Task: estimate the PBE+D3(BJ) result for InSbSe2Te (R3m).
Answer: lowest optical phonon at the zone centre (negative if imaginary) 48.93 cm⁻¹

Task: estimate the revTPSS result for In2AlSbAs2 (Imm2).
Answer: volume 28.6 Å³ per atom

Task: estimate the PBE+U result for Sr3NiRhO6 (strontium nickel rhodium oxide) (R-3c).
Answer: magnetic moment 0.09 μB per atom

Q: What does PET-OMAD-S (machine-learned potential) give for Ni3PtSi4 (nickel platinum silicide) (Pm)?
A: The volume is 12.6 Å³ per atom.

Task: estimate the DFT (PBE) result for ordered Si0.5Sn0.5 (Fm-3m) (remark: doubtful).
Answer: mean Fermi velocity 12.64 10⁵ m/s

Q: What does WC give for ordered In0.5Al0.5N (P3m1) (-1% uniaxial strain parallel to [0001])?
A: The energy relative to the unstrained cell is 1.191 meV/atom and the uniaxial stress, positive in tension is -2.788 GPa.

Task: estimate the DFT (PBEsol) result for Pt3Zn3GaSn (Amm2).
Answer: density of states within about 0.2 eV of the Fermi level 0.310 states/eV per atom

Q: What does optB88-vdW give for GaAl2BAs4 (Cm) (P = 2 GPa) (remark: doubtful: the gap is so narrow that the bands may be crossed or inverted)?
A: The theoretical band gap is 0.04 eV.